Within PBEsol, MgNi2AuN (magnesium nickel gold nitride) (P4/mmm, #123) is found to have a C33 of 248.5 GPa, a C44 of 45.96 GPa and a Poisson's ratio (Voigt–Reuss–Hill average) of 0.346.